Computed values

Calculations on the band of the symmetric Si-O stretch of OH bonded to Si (mixed with the Si-O stretch of OH bonded to Si; bend of OH bonded to Si; one mode per cell) at the reacting site before the step O-H* + SiMe3Cl → O-SiMe3* + HCl on a-SiO2 (4.1 OH/nm²) (1.5 nm² surface cell) with r2SCAN+rVV10 (remark: one small patch, and a learned potential made the glass) yield an average length of the stretching bonds of 1.611 angstrom, a bond-projected interatomic force constant in Cartesian coordinates of 28.9 eV/Å² and a fraction of the band's vibrational character from the assigned motion of 27 %.